[r2SCAN+rVV10 with HSE06 band edges] Mo0.5W0.5Te2 on PtSe2 (remark: this method failed a lab check: barrier for holes): hole barrier from PtSe2 into Mo0.5W0.5Te2 = -0.782 eV
[r2SCAN+rVV10 with HSE06 band edges] PtTeSe/Mo0.5W0.5S2 heterobilayer (remark: this method failed a lab check: barrier for holes): hole barrier from Mo0.5W0.5S2 into PtTeSe = -0.426 eV